the X₁-La₂SiO₅(010)/hexagonal Ru(0001) interface was studied in r²SCAN+rVV10 (remark: this method missed its lab check), where its electronic contribution to the film's out-of-plane dielectric constant equals 3.66.